Calculated properties

| Compound | Case | Theory | Remark | Reaction energy (from the separated reactants to the separated products) [eV] |
|---|---|---|---|---|
| aminated m-HfO2(001) with 3.8 bridging NH2/nm² and 3.8 bridging OH/nm² | reaction [C6H6N]* + MoO2Cl2 → Cl* + [C6H6N]MoO2Cl at a full inhibitor layer of aniline (bound by aniline + NH2* → C6H6N* + NH3; 3.8 per nm²), less one molecule per cell,, 1.06 nm² periodic slab model | r²SCAN+rVV10 | not checked against measurements; the slab has a lower form | 0.54 |